Boltzmann equation in r2SCAN run on half-Heusler TiPtSn (F-43m) finished: share of the lattice thermal conductivity that is tunnelling between modes at 300 K by the Boltzmann equation in r2SCAN = 0.00 %, ratio of the best direction's lattice thermal conductivity to the worst's at 300 K by the Boltzmann equation in r2SCAN = 1.00, lattice thermal conductivity in its worst direction at 300 K by the Boltzmann equation in r2SCAN = 18.55 W/(m K), mean width of the phonons, as a share of their frequency, at 300 K by the Boltzmann equation in r2SCAN = 0.60 %, mean lattice thermal conductivity in r2SCAN at 300 K = 18.55 W/(m K)
PBE0 run on RbThF5 (P21/c) finished: volume = 16.9 Å³ per atom
r2SCAN+rVV10 run on Bi2TeS2 (R3m) finished: lowest optical vibration = 37 cm⁻¹, highest vibration at Γ, with the longitudinal shift = 244 cm⁻¹
r²SCAN run on Ba5Ce4ZrO15(510) (C2/m) finished: surface energy = 0.90 J/m²
r²SCAN run on Li3ScO3 (R-3) finished: lattice thermal conductivity in its best direction at 300 K by the Boltzmann equation in r2SCAN = 8.41 W/(m K)
r²SCAN run on neodymium metaphosphate (C2221) (remark: 4f moments left out) finished: net magnetic moment = 0.00 μB per atom
r2SCAN, for the best-conducting or the mean polarisation run on CaNi3 (R-3m) finished: energy of the lowest plasmon for the best-conducting or the mean polarisation = 9.27 eV
r2SCAN+rVV10 run on tetrasulfur dinitride (P42nm) finished: volume = 19.4 Å³ per atom
HSE06, on the structure from r2SCAN+rVV10 run on Gd3InO6 (Ia-3) finished: electronic permittivity = 3.82
AMSET without the carriers' screening of phonons (r2SCAN's bands fitted to HSE06's, with spin-orbit coupling) run on MgSnP2 (I-42d), temperature: 900, bands: hse06, carriers: electrons, doping: 19 finished: Seebeck coefficient with 10¹⁹ electrons per cm³ at 900 K by AMSET = -339 μV/K, peak power factor with electrons at 900 K by AMSET = 38.0 μW/(cm K²), peak power factor with electrons at 900 K by AMSET along the best axis = 44.7 μW/(cm K²), ratio of the best axis's peak power factor with electrons at 900 K by AMSET to the worst axis's at that doping = 1.8, peak figure of merit with electrons at 900 K for an assumed lattice = 0.92
r2SCAN+rVV10, for the best-conducting or the mean polarisation run on SbTeSe4 (P2/m) (remark: above a zero of ε1 at 0.48 eV that is too damped to count) finished: energy of the lowest plasmon for the best-conducting or the mean polarisation = 7.62 eV
r²SCAN run on beta-gallium(III) oxide finished: bulk modulus = 182 GPa [experiment: bulk modulus 185 GPa (β, single crystal)]
HSE06 run on Nd3FeO6 (Cmc21) (remark: 4f levels left out) finished: calculated least direct gap = 4.69 eV, calculated band gap with spin-orbit coupling = 4.25 eV
AMSET without the carriers' screening of phonons (r2SCAN's bands fitted to HSE06's, with spin-orbit coupling) run on ordered Ga0.5Al0.5As0.5P0.5 (R3m) finished: mobility of holes at 600 K by AMSET = 66 cm²/(V s), peak power factor with holes at 600 K by AMSET = 31.6 μW/(cm K²), Seebeck coefficient with 10¹⁹ holes per cm³ at 600 K by AMSET = 391 μV/K, peak figure of merit with holes at 600 K for an assumed lattice = 0.89, mobility of holes at 600 K by AMSET along the second-best axis = 79 cm²/(V s), rate at which polar phonons scatter holes in the pure crystal at 600 K = 41.5 per ps
r2SCAN+rVV10 run on ordered In0.875Ga0.125As(311) (F-43m) finished: surface energy = 0.85 J/m²
r²SCAN run on CsBa2Bi2O7 (I4/mmm) finished: density = 7.43 g/cm³, energy above competing phases = 19 meV/atom, cohesive energy = 4.29 eV/atom, states at Fermi level = 0.10 per eV per atom
r2SCAN+rVV10 run on ordered SnTe0.25S0.75 (Pm) finished: shear modulus = 20 GPa, Young's modulus = 50 GPa
r²SCAN run on AgZn2GaS4 (I-42m) finished: formation energy = -0.80 eV per atom
Boltzmann equation in r2SCAN+rVV10, with As's mass set to 31 run on ordered ZnGeAs0.5P1.5 (C2), temperature: 300, grain: 50, mass of: As, mass: 31.0 finished: mean lattice thermal conductivity at 300 K by the Boltzmann equation in r2SCAN, with one element's mass changed = 38.64 W/(m K), lattice thermal conductivity in its best direction at 300 K by the Boltzmann equation in r2SCAN, with one element's mass changed = 40.50 W/(m K), lattice thermal conductivity in its worst direction at 300 K by the Boltzmann equation in r2SCAN, with one element's mass changed = 36.36 W/(m K), ratio of the best direction's lattice thermal conductivity to the worst's at 300 K by the Boltzmann equation in r2SCAN, with one element's mass changed = 1.11, mean lattice thermal conductivity with one isotope of each element at 300 K by the Boltzmann equation in r2SCAN, with one element's mass changed = 42.36 W/(m K), mean width of the phonons, as a share of their frequency, at 300 K by the Boltzmann equation in r2SCAN, with one element's mass changed = 0.63 %
r2SCAN+U run on Ni5O8 (R-3m) finished: formation energy = -0.90 eV per atom
G0W0@r2SCAN run on SrSbO2Cl (Cmcm) (remark: or more) finished: hole mass by G0W0, in the heaviest direction = 50 mₑ
r²SCAN run on Gd2Ni2In (Cmmm) finished: net magnetic moment = 0.00 μB per atom
r²SCAN run on Cu2CdSnSe2S2 (C2) finished: lattice thermal conductivity along a at 300 K by the Boltzmann equation in r2SCAN = 4.14 W/(m K), lattice thermal conductivity along b at 300 K by the Boltzmann equation in r2SCAN = 4.23 W/(m K), lattice thermal conductivity along c at 300 K by the Boltzmann equation in r2SCAN = 4.58 W/(m K), free path beyond which half of the heat is carried at 300 K by the Boltzmann equation in r2SCAN = 153.5 nm, mean lattice thermal conductivity with one isotope of each element at 300 K by the Boltzmann equation in r2SCAN = 4.29 W/(m K), share of the heat-carrying phonons' scattering that is by four-phonon collisions at 300 K by the Boltzmann equation in r2SCAN = 17.3 %
r²SCAN run on NaScRh2 (Fm-3m) finished: formation energy = -0.27 eV per atom